Computed values

La0.8P0.2O1.7/4H-SiC by r²SCAN with hybrid band edges (remark: a learned potential made the glass) -> ΔE_v (barrier for holes) 1.555 eV
MoB on a GaAs(001) substrate by r2SCAN -> interface energy per unit area 1.88 J/m²
P-3m1 Hf2N2S(01-11) on P21/m ZrS3(001) by r²SCAN+rVV10 -> work of separation per unit area 0.42 J/m², minimum interfacial distance 3.05 Å, interface dipole potential 0.56 eV
F-43m BeTe(110) on P-4m2 AlInAs2(112) [zincblende (110)] by r²SCAN+rVV10 -> work of separation per unit interface area 1.37 J/m², minimum distance across the interface 2.22 Å, interface dipole energy 0.01 eV